Relaxed structures from a DFT study of these cases:
- cleavage on the (100) plane of SrTiO3 (Pm-3m); cubic perovskite structure, cut between atomic planes 1.95 Å apart, with Sr and O outermost on one side and Ti and O on the other
- the (100) surface of SrTiO3 (Pm-3m); cubic perovskite structure, cut between atomic planes 1.95 Å apart, with Sr and O outermost on one side and Ti and O on the other

They can include metastable forms, forms that only their symmetry keeps from distorting, and reference structures, such as a clean host or a free molecule. Many lattices were held, and may come from another functional. Learned potentials proposed many of the starting structures, and made any amorphous part.

A slab (12 O, 4 Sr and 4 Ti atoms), relaxed in r2SCAN with the first 5 atoms held:
20
Lattice="3.9064 0 0 0 3.9064 0 0 0 26.2" pbc="T T F"
Sr 0.001 0.001 12.11
O 1.954 1.954 12.11
O 1.954 0.001 14.063
O 0.001 1.954 14.063
Ti 1.954 1.954 14.063
O 0.05 1.912 6.269
O 1.996 3.858 6.269
Ti 1.889 2.019 6.36
Sr 3.875 0.034 8.085
O 1.973 1.936 8.201
O 0.025 1.924 10.164
Ti 1.906 2.002 10.178
O 1.985 3.883 10.164
Sr 0.001 0.001 15.962
O 1.957 1.952 16.009
O 0.005 1.949 17.979
Ti 1.954 1.954 18.023
O 1.959 3.903 17.979
Sr 0.002 0 19.718
O 1.959 1.949 19.927
